First-principles data

1. YNi3Si2 [P6/mmm]: PET-OMat-S (machine-learned potential) formation enthalpy -0.73 eV atom⁻¹
2. LuCuSb2 [P4/nmm]: SevenNet-0 (machine-learned potential) formation enthalpy -0.52 eV atom⁻¹
3. CuAl [Cmcm]: DFT-PBEsol formation enthalpy -0.19 eV atom⁻¹ [expt.: CuAl (C2/m): formation enthalpy = -9.8 kcal/mol (298 K)]
4. Na4Ag2I5Cl [C2/m]: SevenNet-l3i5 (machine-learned potential) formation enthalpy -1.06 eV atom⁻¹
5. Al3P2Sb [Immm]: MACE-MPA-0 (machine-learned potential) formation enthalpy -0.18 eV atom⁻¹
6. C8H4Cr2O8P2 [Cmce]: mBEEF (remark: doubtful: it includes the strain energy of another functional's geometry) formation enthalpy -0.65 eV atom⁻¹
7. CuZnTe2 [P3m1]: DFT-r2SCAN formation enthalpy -0.28 eV atom⁻¹
8. Pd5PbP [P4/mmm]: DFT-HSE06 (remark: doubtful: it includes the strain energy of another functional's geometry) formation enthalpy -0.61 eV atom⁻¹
9. Ta5C6 [Cmmm]: PET-MAD-S 1.6 (machine-learned potential) formation enthalpy -0.23 eV atom⁻¹
10. C2H6IAs [Pbca]: r2SCAN+D3(BJ) formation enthalpy -0.21 eV atom⁻¹
11. HgMnCl6 [C2/m]: SCAN+rVV10 formation enthalpy -0.95 eV atom⁻¹
12. PtTa2S2Se4 [P3m1]: HSE06+D3(BJ) (remark: doubtful: it includes the strain energy of another functional's geometry) formation enthalpy -0.53 eV atom⁻¹
13. Fe2Pt2Ni7 [C2/m]: DFT-PBEsol formation enthalpy -0.06 eV atom⁻¹
14. YNiAl4Si2 [R-3m]: DFT-PBEsol formation enthalpy -0.47 eV atom⁻¹
15. NaMnSb2 [P4/nmm]: DFT-PBEsol formation enthalpy -0.05 eV atom⁻¹
16. Mg2Y3 [P4/mmm]: DFT (LDA) formation enthalpy -0.07 eV atom⁻¹
17. Ge4Sn4S2Te5Se [P2/m]: SOGGA formation enthalpy -0.23 eV atom⁻¹
18. Mg3Cd2ZnSe6 [P-4m2]: PET-MAD-S 1.6 (machine-learned potential) formation enthalpy -1.13 eV atom⁻¹
19. W2AlInO8 [Cm]: DFT-PBEsol formation enthalpy -2.20 eV atom⁻¹
20. LaV2 [P6/mmm]: DFT-PBEsol (remark: not the ground state; doubtful) formation enthalpy 0.75 eV atom⁻¹
21. Ga2AlN2P [P3m1]: DFT-PBEsol formation enthalpy -0.51 eV atom⁻¹
22. La2Rh [R-3m]: N12 formation enthalpy -0.46 eV atom⁻¹
23. U3Si [I4/mcm]: PBEsol+SOC (remark: doubtful: it includes the strain energy of another functional's geometry) formation enthalpy -0.25 eV atom⁻¹ [expt.: formation enthalpy = -22 kcal/mol (298 K)]
24. CaLaIrPt [Amm2]: DFT-PBEsol formation enthalpy -0.69 eV atom⁻¹